tetragonal TiCl2F (No. 109) by r2SCAN+U+rVV10 (remark: the magnetic order is undecided) → largest atom-resolved magnetic moment 0.68 Bohr magnetons, saturation magnetization 0.13 T, energy of the lowest non-ferromagnetic order relative to the ferromagnetic state 0.0 meV per magnetic atom
LiAgCoF6 (C2/c) by DFT (r2SCAN) → largest atom-resolved magnetic moment 0.50 Bohr magnetons, saturation magnetization 0.00 T
trigonal Zn4FeGaO7 (No. 156) by r2SCAN+U → largest atom-resolved magnetic moment 3.72 Bohr magnetons, saturation magnetization 0.00 T, energy of the lowest non-ferromagnetic order relative to the ferromagnetic state -264 meV per magnetic atom
Fe3O5 (P-1) by r2SCAN+U → largest atom-resolved magnetic moment 3.88 Bohr magnetons, saturation magnetization 0.57 T, unsigned degree of spin polarisation at EF 100 %, energy of the lowest non-ferromagnetic order relative to the ferromagnetic state -143 meV per magnetic atom